Calculated properties

1. AbC AcB-stacked antiparallel bilayer SnS2, out-of-plane pressure of 4 GPa, stacking labeled bottom to top, anions in uppercase: HSE06 on r²SCAN+rVV10 geometries (remark: not checked against measurements) valence band edge Ev relative to the upper vacuum level (at fractional position 0.41 along the line from Γ to K) -7.244 eV, layer 1 contribution to the VBM (layers counted from the bottom) 50 %, layer 2 contribution to the VBM (layers counted from the bottom) 50 %, M-valley conduction band edge Ec relative to the vacuum level on the upper side -5.004 eV, CBM weight on layer 1 from the bottom 32 %, CBM weight on layer 2 from the bottom 68 %
2. β-Si3N4 (P63/m), diffusion of nitrogen-site oxygen via nitrogen vacancies, path: the lowest for long-range travel along one line, charge +2: DD-r²SCAN (remark: a rival form or path lies close; the pair may not be bound; not checked against measurements) migration volume (positive if pressure raises the barrier) 2.3 Å³, ∂Em/∂ε_biax in the (001) plane, tensile strain positive 119 meV/%, min. dE_m/dε over orientations (uniaxial stress ∥ [100], tensile ε > 0) -16 meV/%, max. dE_m/dε over orientations (uniaxial stress ∥ [100], tensile ε > 0) 125 meV/%
3. adsorbate-free (111) surface of CoSi2 with Si/Co/Si as its top three atomic layers, intact adsorbed H2S, θ = 0.91 nm⁻²: r²SCAN on r²SCAN+rVV10 geometries (remark: at best metastable, as a reacted form is lower) work function Φ of the adsorbate/substrate system 4.71 eV
4. MoO2HCl → MoO2H + Cl (gas phase): B2GP-PLYP-D3(BJ)//ωB97X-D3(BJ) (remark: not checked against measurements) ΔE_diss(0 K) 4.60 eV
5. gas-phase dissociative ionization e⁻ + MoO2Cl(OiPr) → MoOCl(OiPr) + O⁺ + 2 e⁻: r²SCAN-D4//ωB97X-D3(BJ) (remark: not checked against measurements) thermochemical threshold at 0 K 20.35 eV
6. CH3F adsorbed on Al/Rh-terminated RhAl(110): detailed balance with unit sticking on r²SCAN+rVV10//rev-vdW-DF2 (remark: the same calculation in rev-vdW-DF2 missed its lab check on binding energies) log10 k_des(200 °C) in s⁻¹ 11.8, log10 k_des(300 °C) in s⁻¹ 12.1, log10 k_des(400 °C) in s⁻¹ 12.4
7. non-crystalline In–Ga–Zn oxide with [In]:[Ga]:[Zn] = 2:1:2, Ga atom (neighbours O at 1.89, 1.90 and 1.91 Å; nearest metal Zn at 3.02 Å; 1.78 Å from the defect) with the most spin in its sphere at an O vacancy (charge +1; the missing O was bonded to 3 In and 1 Ga; nearest metals Ga at 1.8 Å, In at 2.4 Å, In at 2.4 Å, In at 2.5 Å and Ga at 3.6 Å): HSE06 on r²SCAN geometries (remark: a learned potential made the glass; this form is never the stable one in HSE06) s-like net spin within the atom's PAW radius 0.123 electrons, on-site p spin magnetisation within the PAW radius 0.113 electrons, d-projected spin population within the atomic PAW sphere 0.005 electrons
8. non-crystalline In–Ga–Zn oxide with [In]:[Ga]:[Zn] = 1:2:1, O atom (bonded to 3 In and 1 Ga; 3.60 Å from the defect) at an O vacancy holding two H (charge +2; as one H on metal and a hydroxyl; the missing O was bonded to 1 In, 2 Ga and 1 Zn; nearest metals Ga at 1.7 Å, Ga at 2.2 Å, In at 2.4 Å, Zn at 2.5 Å and Zn at 3.6 Å): LAK on r²SCAN geometries (remark: such values missed their lab check; a learned potential made the glass) oxygen-17 quadrupolar coupling C_Q -2.58 MHz